First-principles data

| compound | space group | system | method | result |
|---|---|---|---|---|
| ScZrIrPtSb2 | R3m | - | HSE06 | net magnetic moment 0.0 μB per atom |
| SrSn₂O₃ | Ibca, no. 73 | (001)-oriented surface | r²SCAN | ionization potential 5.3 eV |
| KTh2Te2Se | P-3m1 | - | r²SCAN | bulk modulus 44 GPa |
| TaNbO₅ | Cm, no. 8 | (100)-oriented surface | r²SCAN+rVV10 | surface energy 1.0 J/m² |